## amorphous In-Ga-Zn oxide (In:Ga:Zn = 1:2:1), O atom (bonded to 2 Ga and 1 Zn; 3.87 Å from the defect) at an O vacancy with one H 3.5 Å away (charge -1; as H on metal; the missing O was bonded to 1 In and 2 Ga; the metals nearest to the vacant site are In at 1.5 Å, Ga at 1.7 Å, In at 2.6 Å, Ga at 2.9 Å and Ga at 3.2 Å)
LAK on r2SCAN geometries results
remark: such values missed their lab check; a learned potential made the glass; metals trap two of the electrons, and in HSE06 such forms are almost never as stable as charge +1
¹⁷O quadrupole coupling constant (C_Q): 4.85 MHz

## non-crystalline In-Zn oxide of metal composition In:Zn = 1:3, O atom (bonded to 1 In and 3 Zn; 3.54 Å from the defect) at an O vacancy with one H 2.1 Å away (charge -1; as H on metal; the missing O was bonded to 2 In and 2 Zn; the metals nearest to the vacant site are Zn at 1.7 Å, In at 2.0 Å, Zn at 2.3 Å, In at 2.6 Å and Zn at 2.6 Å)
HSE06 on r2SCAN geometries results
remark: such values missed their lab check; a learned potential made the glass; it may ionize in a larger cell; metals trap two of the electrons, and in HSE06 such forms are almost never as stable as charge +1
¹⁷O quadrupole coupling constant (C_Q): -1.83 MHz

## non-crystalline In–Ga–Zn oxide with [In]:[Ga]:[Zn] = 2:1:3, O atom (bonded to 4 In; 2.79 Å from the defect) at interstitial H (charge -1; as a hydroxyl; nearest metals Zn at 2.5 Å, In at 2.7 Å, Zn at 2.7 Å, Zn at 2.8 Å and In at 3.1 Å)
HSE06 on r2SCAN geometries results
remark: such values missed their lab check; a learned potential made the glass; metals trap two of the electrons, and in HSE06 such forms are almost never as stable as charge +1; includes a lasting rearrangement of the glass
¹⁷O quadrupole coupling constant (C_Q): 2.52 MHz

## non-crystalline In–Ga–Zn oxide with [In]:[Ga]:[Zn] = 5:1:3, O atom (bonded to 3 In and 1 Zn at 1.94 to 2.36 Å), pristine, quenched model 5
r2SCAN with semicore states results
remark: such values missed their lab check; a learned potential made the glass
¹⁷O quadrupole coupling constant (C_Q): 2.25 MHz

## a-In2O3, O atom (bonded to 4 In at 2.15 to 2.23 Å), pristine, quenched model 6
LAK on r2SCAN geometries results
remark: such values missed their lab check; a learned potential made the glass
¹⁷O quadrupole coupling constant (C_Q): 1.18 MHz

## non-crystalline In–Ga–Zn oxide with [In]:[Ga]:[Zn] = 2:3:1, O atom (bonded to 2 In and 1 Ga at 2.09 Å), pristine, quenched model 4
LAK on r2SCAN geometries results
remark: such values missed their lab check; a learned potential made the glass
¹⁷O quadrupole coupling constant (C_Q): 3.94 MHz

## amorphous In-Ga-Zn oxide (In:Ga:Zn = 3:2:1), O atom (bonded to 2 In and 1 Ga; 2.72 Å from the defect) at an O vacancy (charge +2; the missing O was bonded to 1 In and 2 Ga; nearest metals In at 2.3 Å, Ga at 2.3 Å, Ga at 2.4 Å, In at 2.9 Å and In at 3.4 Å)
LAK on r2SCAN geometries results
remark: such values missed their lab check; a learned potential made the glass; includes a lasting rearrangement of the glass
¹⁷O quadrupole coupling constant (C_Q): 5.17 MHz

## non-crystalline In–Ga–Zn oxide with [In]:[Ga]:[Zn] = 10:1:1, O atom (bonded to 1 In, 1 Ga and 1 Zn; 3.72 Å from the defect) at interstitial H (charge -1; as a hydroxyl; nearest metals In at 2.4 Å, In at 2.7 Å, In at 2.8 Å, Ga at 2.9 Å and In at 3.4 Å)
LAK on r2SCAN geometries results
remark: such values missed their lab check; a learned potential made the glass; the structure isn't a minimum in HSE06; it may ionize in a larger cell; metals trap two of the electrons, and in HSE06 such forms are almost never as stable as charge +1; includes a lasting rearrangement of the glass
¹⁷O quadrupole coupling constant (C_Q): 4.47 MHz